According to PBEsol, K2TaNbS6 (Pmm2) (remark: doubtful: it includes the strain energy of another functional's geometry) has an enthalpy of formation of -1.05 eV/atom.